Calculated properties

Ag1 O4 Zn3 (P4<sub>2</sub>/mmc), bands: r2scan by constrained RPA (on r2SCAN's bands without spin) -> U_cRPA (frontier d bands) 2.2 eV, cRPA U/W ratio of the frontier d bands 2.21, ion-to-ion electron-transfer cost over the orbitals' spread due to hopping 1.97
Cr2 Ir3 Ti1 (P4/mmm) by r2SCAN -> crystallographic density D<sub>x</sub> 14.28 g cm⁻³, energy relative to competing phases 37 meV/atom, cohesive energy E<sub>c</sub> 5.99 eV/atom, DOS at the Fermi level 0.76 per eV per atom
CuTiSe2 (R3m), no spin by r2SCAN -> cell volume per atom 19.1 Å³/atom
Bi2 O1 Ta2 (P4/nmm) by r2SCAN+rVV10 -> crystallographic density D<sub>x</sub> 12.77 g cm⁻³, energy relative to competing phases 438 meV/atom, cohesive energy E<sub>c</sub> 5.38 eV/atom, DOS at the Fermi level 0.59 per eV per atom
(20-23)-oriented Fe3 Ge1 Sc1 Zr1 surface (P6<sub>3</sub>mc) by r2SCAN -> surface energy per unit area 2.07 J/m2
Cu2 F1 P1 S4 Sn1 (C2) by r2SCAN+rVV10 -> net magnetization 0.00 Bohr magnetons per atom
(10-14)-oriented Fe8 Nb1 Sc1 Zr2 surface (R3m) by r2SCAN+rVV10 -> surface energy per unit area 2.72 J/m2
ThTe2 (P4/n) by HSE06 -> calculated bandgap energy 0.89 eV